{"formula": "Sr2Sb3", "sg": "P21/c", "xc": "r²SCAN+rVV10", "C46 [GPa]": -0.1}
{"formula": "InRuF6", "sg": "R-3", "xc": "r²SCAN", "C15 [GPa]": -0.9}